[GGA-PBEsol] Co1 Sc2 [I4/mcm] (remark: without LO-TO splitting): highest optical phonon frequency at Γ = 253 cm-1